Calculated properties

trirutile MgBi2O6, substitutional scandium impurity at the bismuth site, 1 out of 8 by DFT (r2SCAN) → largest spin moment on one atom 0.403 μB
M-type GdTaO4 (#15) by PBEsol+SOC → largest spin moment on one atom 6.743 μB, largest orbital moment on one atom, in size 0.015 μB
Ca3BSbO3 (#194), substitutional chlorine impurity at the oxygen site, 1 out of 18 by DFT (r2SCAN) → largest spin moment on one atom 0.030 μB
hexagonal Gd2O3 by DFT (LDA) → largest spin moment on one atom 6.870 μB
Ba2CoReO6 (Fm-3m), Tc substituting for Re, 1 in 4 by DFT (r2SCAN) (remark: not the ground state) → largest spin moment on one atom 2.696 μB
VOF2 (#44), ultrathin sheet, 1 layer thick by rev-vdW-DF2 → largest spin moment on one atom 1.025 μB
Rb2Co2NiS4 (Fmmm), (110) surface, 7.3 Å film by r2SCAN+rVV10 → largest spin moment on one atom 1.743 μB
KMoPO5Cl (#129), (100) facet, slab thickness = 12.9 Å by DFT-PBEsol → largest spin moment on one atom 0.469 μB
Ba2BiTaO6 (C2/m), Ge substituting for Ta, 1 in 4 by N12 → largest spin moment on one atom 0.046 μB
LiTl2TiCl6 (#164), (10-10) facet, slab thickness = 11.9 Å by DFT (r2SCAN) → largest spin moment on one atom 0.846 μB
CsYMnBr6 (#149), (11-20) facet, slab thickness = 3.5 Å by LDA+U+SOC → largest spin moment on one atom 4.521 μB, largest orbital moment on one atom, in size 0.008 μB
Y2O2BrI (#99), substitutional tellurium impurity at the bromine site, 1 out of 4 by SCAN+rVV10 (remark: doubtful: differences from other cells or methods may come from unequal k-meshes, smearings or other settings) → largest spin moment on one atom 0.432 μB